Simulation summary

AlN [P63mc, no. 186], ordered alloy with Ga substituting for 1 of 6 Al atoms, wurtzite, charge-neutral Al5GaN6 supercell, space group P31m, (10-10)[-12-10] shear, other stress components relaxed / r²SCAN / normal strain εn across the shear plane at γ = 21% 2.8 % / normal strain εn across the shear plane at γ = 24.5% 3.4 % / normal strain εn across the shear plane at γ = 26.2% 3.6 % / normal strain εn across the shear plane at γ = 28% 3.8 %
the aqueous cleavage of the Si-H bond of SiH(SiH3)2-H (a cluster model of silicon) by F⁻, 2 further explicit waters, etchant at 1 mol/L, associative path / PBE0-D3(BJ)/SMD//B3LYP-D4 (remark: this method missed its lab check) / ΔGRC relative to isolated reactants (T = 25 °C) 32.6 kJ mol⁻¹ / ΔG‡(TS1) vs. separated reactants (Si–F formation, 25 °C) 53.9 kJ mol⁻¹ / ΔG of the adduct intermediate with respect to the separate reactants at 25 °C 46.1 kJ mol⁻¹ / free energy of the second transition state (Si–H bond breaking and hydrogen transfer) with respect to the isolated reactants at 25 °C 108.2 kJ mol⁻¹ / Gibbs free energy change from the separated reactants to the product complex at 25 °C -0.9 kJ mol⁻¹
orthorhombic NiSi [Pnma, no. 62], free-standing [010] nanowire (d = 1 nm), wire stoichiometry Ni11Si11, 22 atoms in the 1D unit cell / RPBE on rescaled r2SCAN geometries (remark: this method missed its lab check on elements' work functions) / work function 4.47 eV
O vacancy with added S near the amorphous Al2O3/amorphous InGa3Zn2O8 interface, at a depth of 0.3 Å in amorphous InGa3Zn2O8 from interface 1 / HSE (remark: one site in one model; this method missed its lab check) / A_iso(33S) of the atom with the highest spin population, q = +3 16.7 MHz
Hf0.5Zr0.5O2:(Gd,F) in the polar Pca2₁ phase, 6.25% cation-site Gd and 3.12% anion-site F, zero stress, one Hf15Zr15Gd2O62F2 SQS supercell, coherent switching, oxygen moving across the cation planes, Pbcm pathway / GGA-PBEsol (remark: the same calculation in r2SCAN+rVV10 missed its lab check; real films switch at far lower fields) / intrinsic coercive field for forward switching, from the steepest slope of the energy path 15.7 MV/cm / intrinsic switching field from the maximum slope of the energy path, backward 15.7 MV/cm
the reaction SiClF* → SiCl* + F* on Si-terminated CoSi2(111) / r2SCAN+rVV10//rev-vdW-DF2 (remark: not checked against measurements) / reaction energy relative to isolated adsorbed species, without coadsorbate interactions 0.04 eV
N substituting for one Rh atom 0.7 Å beneath the stepped Rh(211) surface, N shifts off the site during geometry optimization / r2SCAN+rVV10 on rescaled rev-vdW-DF2 geometries (remark: the same calculation in rev-vdW-DF2 missed its lab check on pure metals; the slab may have a lower magnetic state; metastable, as a structure with a displaced host atom lies over 1 eV lower) / energy change on replacing one rhodium atom with nitrogen drawn from gaseous NH3 less 3/2 H2, the removed atom going to solid rhodium 2.26 eV / segregation energy ΔE_seg referenced to a like site 4.5 Å beneath the surface (negative values favour this site) -1.43 eV
amorphous Si:H at 10 at.% H concentration (cell composition H12Si108), one NH3 molecule / r2SCAN+rVV10 (remark: not checked against measurements; a learned potential made the glass; in some cells counted from a lower form of the glass) / solution energy at the most stable site (relative to the free gas, negative if bound, median of 5 cells) -1.16 eV / median solution energy over 5 cells with zero-point correction (most favourable site in each, relative to the free gas, negative if bound) -1.04 eV
amorphous mixed oxide of indium, gallium and zinc in the atomic proportions 1:1:4, O atom (bonded to 4 Zn; 3.77 Å from the defect) at an O vacancy holding two H (charge +2; as one H on metal and a hydroxyl; the missing O was bonded to 1 Ga and 2 Zn; nearest metals Ga at 1.8 Å, Zn at 1.9 Å, Zn at 2.9 Å, Ga at 3.3 Å and Zn at 3.4 Å) / r²SCAN (remark: such values missed their lab check; a learned potential made the glass) / ¹⁷O C_Q 4.44 MHz / asymmetry parameter η of the electric field gradient tensor 0.54
c-Si, substitutional Re atom, global-minimum configuration found for each charge state / r²SCAN / relaxation volume at charge -1, Fermi level at the top of the valence band 0.3 Å³ / ΔV_rel (q = -1, EF = EC) 3.2 Å³ / slope of defect formation energy vs. (001) biaxial tensile strain, charge state -1, Fermi level at VBM -3 meV/% / dE_f/dε (uniaxial stress ∥ [110], tensile ε > 0, q = -1, EF = E_VBM) -1 meV/%
OH-terminated amorphous TiO2 (4.1 OH nm⁻²), reaction MoCl5 → MoCl4* + Cl* at a full inhibitor layer of 3-hexyne (bound by hexyne + H* → C6H11*; 2.7 per nm²), less one molecule per cell,, 1.46 nm² of surface per supercell / rev-vdW-DF2//r2SCAN+rVV10 (remark: not checked against measurements; one patch of a glass that a learned potential made) / reaction energy with the products still adsorbed, referenced to the separated reactants -1.13 eV
Si0.5Ge0.5(100)-(2×1), with one H on each dimer atom, etch step (*GeH)(*Si)2SiF + HF(g) → (*Si)2SiF2 + *GeH2 (HF breaking the Si-Ge dimer bond), at the Si that starts bonded to F at 1.62, Si at 2.35, Si at 2.36 and Ge at 2.46 Å, whose 2.46 Å bond breaks, 1.22 nm² cell / HSE06-D3(BJ)//r2SCAN+rVV10 with a ωB97M-V cluster correction (remark: not checked against measurements; one random arrangement of the alloy) / reactant adsorption energy (negative if bound) -0.34 eV / reaction energy from separated reactants to product -1.52 eV
dissociation of adsorbed N2H4 into adsorbed NH2NH and H on NH-precovered Ir(111) (3.9 NH per nm²), slab area 1.03 × 10⁻¹⁴ cm² per cell / harmonic transition-state theory on RPBE//rev-vdW-DF2 (remark: the layer has a lower arrangement that the search missed; the search may have missed a lower arrangement of the layer) / log₁₀ of the forward rate constant kf (s⁻¹) at 200 °C 3.9 / log₁₀ of the forward rate constant kf (s⁻¹) at 300 °C 5.3 / log₁₀ of the forward rate constant kf (s⁻¹) at 400 °C 6.3 / log₁₀(k_−1/s⁻¹), reverse step, per site with θ = 1 for each reacting adsorbate, T = 300 °C 8.7
interstitial O in a stack of amorphous ZrO2 between TiN(001) electrodes with 5.2 more O per nm², 9.1 Å from the electrode's outer plane at interface 2, in the amorphous ZrO2, 8.6×10¹³ per cm² / LAK (remark: one site in one model; the defect moves or rebonds away from this site) / charge state at the electrode Fermi level -2 e / defect-to-electrode electron transfer (Bader charge analysis) -0.68 / Bader effective charge of the O atom (negative = electrons gained) -1.29 e
beta-Si3N4 (0001) with 6.0 OH and 6.0 NH groups per nm², reaction O-H* + Ru(tmm)(CO)3 → O-Ru(CO)3(tmm·H)* (Ru(tmm)(CO)3 = tricarbonyl(trimethylenemethane)ruthenium), 1.50 nm² surface unit cell, gas-phase pressure of 10 Pa / transition-state theory on rev-vdW-DF2//r2SCAN+rVV10 (remark: this method missed its lab check on sticking probabilities; a lower path may exist; the slab has a lower form) / Arrhenius activation energy referenced to the adsorbed state at 250 °C 1.25 eV / log10 k_fwd (k_fwd in s⁻¹, adsorbed reactant) at 250 °C 0.6 / log10 of the reverse rate constant in s⁻¹ at 250 °C 2.5 / log10 of the site-normalized forward reaction rate in s⁻¹ at 250 °C, treating the reaction as irreversible -8.8
rutile cell of 8 TiO2 formula units with 2 Ti replaced with Sc and 1 O atom removed, most stable structure found, monoclinic Cm, (110) film epitaxially constrained to SnO2, axes referred to ideal rutile with a ≤ b / GGA-PBEsol (remark: not checked against measurements; for one orientation of the dopants) / a 4.598 Å / unit-cell dimension b 4.661 Å / lattice parameter c 3.214 Å / cell volume divided by the number of formula units 34.44 Å³ / largest absolute difference between a cell angle and 90° 0.4 deg